Calculated properties

## AsTaCl8 (P2)
PBE+D3(BJ) results
volume: 27 Å³ per atom

## Ge2PBr, 2D slab, in-plane εxx = εyy = +2%
DFT-PBE results
calculated band gap: 1.0 eV

## PbZnSnSe4 (I-4), -2% uniaxial strain along [001]
DFT-r2SCAN results
lattice constant a: 5.711 Å
lattice constant c: 13.38 Å
density: 5.380 g/cm³
mean distance to the nearest neighbour: 2.566 Å
shortest distance from Zn to its first shell of neighbours: 2.492 Å
longest distance from Zn to its first shell of neighbours: 2.492 Å

## Hg2AsF (R3m)
CHGNet 0.3.0 (machine-learned potential) results
remark: doubtful: it relaxed to a cell whose proportions differ from the given one's by over 8%
volume: 26 Å³ per atom